DFT results

GST124, two-dimensional structure / PBEsol+SOC / valence band maximum below the vacuum level: 4.9 eV
AgCuPdSb (space group F-43m) / WC (remark: without LO-TO splitting) / top zone-centre optical mode: 154 cm^-1